First-principles data

When a neutral vacant W site (Va_{W}) in a sheet of WTaSe₄ (36-atom supercell) is calculated with r2SCAN meta-GGA, the workfunction is 5.49 eV.
We ran PBE+D3(BJ) on CaBi2 (Cmcm) and found that its DOS near EF (about ±0.2 eV) is 0.377 states/eV per atom.
We ran rev-vdW-DF2 on Ga₂AsBr (Pmn2₁, #31) and found that its formation energy from the elements is -0.33 eV per atom.
We ran HSE06 hybrid DFT on monoclinic indium monoselenide (C2/m, #12) and found that its computed energy band gap is 1.21 eV. Experimentally, InSe (phase not stated) has a band gap of 1.3 eV (298 K, direct, bulk).
When a 2D form of BiSbSeTe₂ (P2/m, #10) (number of layers: 2) is calculated with PBE+D3(BJ), the mean nearest-neighbour distance is 3.001 angstrom, the vertical distance between the top and bottom atoms is 17.10 angstrom and the average interlayer distance d is 9.907 angstrom.
When the neutral Cu self-interstitial (Cuᵢ) in CuTh₂ (I4/mcm, #140) (24-atom supercell) is calculated with DFT (PBEsol), the DOS near EF (about ±0.4 eV) is 1.108 states/eV per atom.
We ran LAK on a neutral vacant Al site (Va_{Al}) in AlMg₇ (P6̄m2, #187) (48-site supercell, μ_Al at the Al-rich limit) (remark: doubtful: it includes the strain energy of another functional's geometry) and found that its ΔEf is 0.55 eV.
When the (100) surface plane of ordered Si₀.₅Ge₀.₅O₂ (Cmmm, #65) (12.3 Å thick film) is calculated with optB88-vdW, the E_vac − E_VBM is 8.19 eV.
We ran optB88-vdW on the (100) surface of Te (Cmmm) (11.3 Å film) and found that its surface energy is 0.41 J/m².
When the (110) surface plane of AlCoRhTi (P4mm, #99) (4.2 Å thick film) is calculated with DFT (PBEsol), the surface energy is 1.98 J/m².
We ran HSEsol on a 2D form of ordered Sc₂Se₀.₅Te₂.₅ (Cm, #8) (layer count 1) and found that its EA is 4.79 eV.
When a neutral B interstitial in B2 CoFe (Pm-3m) (32-atom cell) is calculated with DFT (PBEsol), the maximum displacement of a host atom from its unrelaxed position is 0.397 angstrom.
When a 2D form of 3R-MoSSe (R3m, #160) (layer count 1) is calculated with PBE+D3(BJ), the computed minimum direct band gap is 1.677 eV.
We ran r2SCAN meta-GGA on Sn₂CdZnAs₂P₂ (P1, #1) and found that its transverse wave speed cT in a polycrystalline solid is 2.552 km s⁻¹ and its ΘD (elastic) is 288.0 K.
When the (10-10) surface of NbC (P63/mmc) (8.0 Å film) is calculated with DFT (PBEsol), the mean nearest-neighbour distance is 2.166 angstrom, the film thickness measured between the outermost atomic centers is 6.616 angstrom and the shortest interatomic contact is 2.134 angstrom.
We ran PBE+D3 on Cd4SnSiO8 (P2/m) and found that its formation energy from the elements is -1.68 eV per atom.
When the (100) surface plane of Al₂CuCo (Pmn2₁, #31) (4.1 Å thick film) is calculated with MACE-MPA-0 (machine-learned potential), the surface energy is 1.34 J/m².
When the (010) surface plane of NiCoGe₂ (Pmc2₁, #26) (11.9 Å thick film) is calculated with DFT (PBE), the workfunction is 4.40 eV.
When a (110) slab of indium (In) (about 15 Å thick, with antimony in place of the outermost indium) is calculated with DFT (PBEsol), the workfunction is 4.53 eV.
When a neutral H interstitial (Hᵢ) in TiHfCuSb₃ (Pmm2, #25) (24-atom cell, μi = μi(pure element)) is calculated with SevenNet-0 (machine-learned potential), the ΔEf is -0.42 eV.
When zirconium monobromide (ZrBr) (R3̄m, #166) is calculated with DFT (PBE), the computed energy band gap is 0.00 eV.
We ran PET-OMat-S+D3(BJ) (machine-learned potential) on tetragonal sodium thiophosphate (P4̄2₁c, #114) and found that its formation energy from the elements is -1.03 eV per atom.
We ran DFT-LDA on ZnBe₅Hg₃Cd₃S₁₂ (P31m, #157) and found that its electron band mass is 0.14 m_e.
We ran r2SCAN+SOC on the neutral Ta self-interstitial (Taᵢ) in ordered Ta₀.₅Nb₀.₅P (Cm, #8) (36-atom supercell) and found that its DOS near EF (about ±0.4 eV) is 0.313 states/eV per atom.
We ran DFT (PBEsol) on OsCa₂H₆ (Fm3̄m, #225) and found that its formation energy from the elements is -0.67 eV per atom.
When a 2D form of copper(I) chloride (CuCl) (P4₂/ncm, #138) (number of layers: 3) is calculated with PET-OMat-S+D3(BJ) (machine-learned potential), the energy of cleavage is 0.35 J/m².
When O on the N site (O_{N}) (next to 2 Nb and 4 Zr) in NbZrN₂ (Pmma, #51) (with 25% oxygen) is calculated with DFT (PBEsol), the cell length a is 5.549 angstrom, the lattice parameter b is 3.036 angstrom, the lattice parameter c is 5.278 angstrom, the mean dopant–neighbour distance over the 6 closest atoms is 2.271 angstrom and the change in cell volume per atom is 0.404 %.
We ran SevenNet-l3i5+D3(BJ) (machine-learned potential) on the (112̄0) surface plane of rhombohedral cesium germanium chloride (R3m, #160) (11.6 Å thick film) and found that its surface energy is 0.16 J/m².
When a sheet of HfSnTe2Se2 is calculated with WC, the computed energy band gap is 0.00 eV.
We ran DFT (PBE) on the (100) surface of MgSb2O6 (P42/mnm) (9.4 Å film) (remark: doubtful: it includes the strain energy of another functional's geometry) and found that its surface energy is 1.12 J/m².
We ran DFT (PBE) on TaTiO₄ (Pmn2₁, #31) (remark: doubtful: it includes the strain energy of another functional's geometry) and found that its formation energy from the elements is -2.88 eV per atom.
We ran revPBE+D3(BJ) on the (112̄0) surface plane of InBAs₂ (R3m, #160) (3.8 Å thick film) and found that its E_vac − E_VBM is 5.14 eV.